First-principles data

Task: estimate the r2SCAN + Landauer transport result for the bcc W Σ3 (111)[11̄0] symmetric tilt GB with Ag at the boundary (substitutional (W replaced), solute loading 5.75 atoms per nm²) (remark: this method missed its lab check on pure metals' clean boundaries; may not be converged).
Answer: specific resistance added to the clean boundary's 0.38 fΩ m², specific resistance 1.85 fΩ m², mean electron reflection probability 61.0 % and Landauer conductance per area 0.3293 ×10¹⁵ S/m²